Gd2NBr3 (P-1, triclinic)
functional: r2SCAN+rVV10 shifted to the HSE06 gap
n (λ = 589 nm, E at 42° to b): 2.10
real part of the refractive index at 589 nm with the electric field 47° off the a axis: 2.12
n at 589 nm along the indicatrix axis 43° from the crystallographic c axis: 2.15